Simulation summary

Formula; Symmetry; Theory; Result
InZr₄Ge₇; I4̄m2; r²SCAN; r2SCAN electron-phonon resistivity at room temperature in the lowest-resistivity direction, including any SOC correction 26.48 micro-ohm cm
Ti5Si3N; P63/mcm; r²SCAN; "average interband ε2 from 800 to 2500 nm 30.9; ⟨σ_abs⟩/V over the 700–1350 nm band for a small sphere in H₂O 4.9 μm² per μm³; ⟨σ_abs⟩/V over the 400–700 nm band for a small sphere in H₂O 13.2 μm² per μm³"
Sc2RuAg3; P4/mmm; r2SCAN, with independent particles; "film extinction coefficient at 248 nm 2.54; refractive index n of the film at 248 nm 1.52"
Mg₂CaN₂; P3̄m1; r2SCAN+rVV10; cell volume per atom 13.0 Å3/atom